DFT results

When monoclinic Fe2LiKSi4O12 (space group C2) is calculated with derived from the RPA on the spins' coupling (on r2SCAN+U's orbitals), the ΔE_RPA = E(FM) − E(lowest antiparallel order) is 6.9 meV per magnetic atom. When orthorhombic CoHPO3·H2O (space group Pca2_1) is calculated with derived from the RPA on the spins' coupling (on r2SCAN+U's orbitals) (remark: too small to rank the orders), the ΔE_RPA = E(FM) − E(lowest antiparallel order) is 0.5 meV per magnetic atom. When SnVO4 (space group Cmmm) is calculated with derived from the RPA on the spins' coupling (on r2SCAN+U's orbitals) (remark: too small to rank the orders), the ΔE_RPA = E(FM) − E(lowest antiparallel order) is -1 meV per magnetic atom. We ran derived from the RPA on the spins' coupling (on r2SCAN+U's orbitals) on YMn3Al4O12 (space group Im-3) and found that its ΔE_RPA = E(FM) − E(lowest antiparallel order) is 12 meV per magnetic atom.